scheelite-type CaMoO4 in I41/a, +3% uniaxial strain along [110], other dimensions held by r²SCAN => energy relative to the unstrained cell 4.999 meV/atom, uniaxial stress, positive in tension 3.862 GPa